Calculated properties

Task: estimate the optB88-vdW result for In₂SnPb (#122) (remark: doubtful: it includes the strain energy of another functional's geometry).
Answer: energy of mixing ΔE_mix (reference states: InSn and InPb, both in space group I4̄m2) -3.953 meV per atom